Computed values

[r²SCAN] BiAlTe3 (P21/m), (010) surface, 4.1 Å film: ionization energy = 5.65 eV